We ran SCAN on Cu2InAlSSe3 in P1 (remark: doubtful: it includes the strain energy of another functional's geometry) and found that its formation energy from the elements is -0.66 eV per atom.
When MnRhCoSi in F-43m is calculated with PBEsol, the bulk elastic modulus is 237 GPa.
When Pt5Au in P4/mmm is calculated with WC+SOC, the DOS near E_F (about ±0.2 eV) is 1.312 states/eV per atom.
We ran TASK on triclinic tetrathiafulvalene (C6H4S4) (at 1 GPa) and found that its calculated energy band gap is 2.07 eV.
When Sc4SbS2 in Cmcm is calculated with HSE06, the average volume per atom is 20.2 Å³/atom.
We ran MACE-MPA-0 (machine-learned potential) on NaLuTe2 in P6_3/mmc (remark: without LO-TO splitting) and found that its top zone-centre optical mode is 163 cm-1.
We ran GFN1-xTB (tight binding) on Ga2AlPAs2 in Imm2 (-2% biaxial strain in the (010) plane) and found that its average volume per atom is 22.2 Å³/atom.
When MgMn5Se6 in P-62m is calculated with HSE06, the calculated energy band gap is 1.64 eV.
When Li2TlGaSe4 in I-42m is calculated with PET-MAD-S 1.6 (machine-learned potential), the G_Hill is 17.87 GPa, the Hill-averaged Young's modulus is 46.19 GPa, the C11 is 55.52 GPa, the C12 is 36.04 GPa, the C13 is 26.52 GPa and the C33 is 48.09 GPa.
We ran mBEEF on Pt2Cu3 in R-3m and found that its calculated energy band gap is 0.00 eV.
When Na2Li4Ac2BiSb3 in Cm is calculated with PET-MAD-S 1.6 (machine-learned potential), the wavenumber of the lowest-lying optical phonon at the Brillouin zone centre (negative if imaginary) is 54.09 cm-1.
We ran revTPSS on Ga2BN3 in Imm2 (at 5 GPa) and found that its average electron effective mass is 0.27 m_0.